r2SCAN run on Zr3IrCu2Al3 in P-62m finished: interband ε2 (0.5 eV) = 41, interband ε2 (0.75 eV) = 32, interband ε2 (1 eV) = 31, interband ε2 (1.25 eV) = 29, interband ε2 (1.5 eV) = 25, interband ε2 (2 eV) = 21
r2SCAN run on TaNb2Mn in I4/mmm finished: states at the Fermi level per eV per atom of its element (Ta 5d) = 0.49, states at the Fermi level per eV per atom of its element (Nb 4d) = 0.61, states at the Fermi level per eV per atom of its element (Mn 3d) = 0.52
r2SCAN run on CaTiN2 in Pna21 finished: nearest neighbours (Ti–N) = 1.90 Å, nearest neighbours (Ca–N) = 2.32 Å
r2SCAN run on K3Ag(SCN)4 in P21/c finished: hole mass (along b) = 14 m_e, hole mass (at 3° from c) = 16 m_e